Calculated properties

polar orthorhombic HfO2 (Pca2_1), vacant O site, charge -1, spin 1/2, on the O site with 4 Hf at a mean 2.18 Å, about C1 symmetry, nucleus: O with 3 Hf at 2.04 to 2.13 Å, 4.41 Å from the atom with the most spin by PBEsol on HSE06 geometries (remark: the electron may be partly the host's own) → a_iso(¹⁷O) -5.11 MHz, anisotropic part b of the ¹⁷O hyperfine interaction (A∥ = a_iso + 2b) -1.46 MHz, ¹⁷O C_Q 1.27 MHz, spin-up minus spin-down electron count in the atom's Voronoi cell 0.024 electrons
non-crystalline In–Ga–Zn oxide with [In]:[Ga]:[Zn] = 10:1:1, In atom (bonded to 6 O at 2.09 to 2.29 Å), defect-free, melt-quenched sample 1 by r²SCAN (remark: such values missed their lab check, which had only other elements; a learned potential made the glass) → quadrupole coupling constant C_Q of ¹¹⁵In 219 MHz, η_Q 0.42